Within r2SCAN, Y2Co14B (P42/mnm, tetragonal) is found to have a mean atomic volume of 12.4 A^3/atom.

Within r2SCAN, Sc2CoAu (P4/mmm, tetragonal) is found to have a mean atomic volume of 17.8 A^3/atom.